crystal & space group & case & method & remark & result \\
\hline
Y2FeAlO6 & P4/mmm & - & PBE & doubtful & magnetization M 0.22 μB per atom \\
WMoGeSi$_{3}$ & Cm & +2% (001) biaxial strain & revPBE & - & near-Fermi-level density of states (DOS, window half-width ≈ 0.2 eV) 0.134 states/eV per atom \\